{"compound": "Cd3SeTe2", "space_group": "No. 5", "system": "neutral tellurium-on-cadmium antisite (TeCd) (next to 2 Se and 2 Te), 24-atom host supercell, chemical potentials taken from the elemental phases", "method": "r2SCAN meta-GGA", "E_f [eV]": 2.1}
{"compound": "RbInS2", "space_group": "No. 140", "system": "neutral indium interstitial (In_{i}), 32-atom host supercell, chemical potentials taken from the elemental phases", "method": "r2SCAN meta-GGA", "E_f [eV]": 3.9}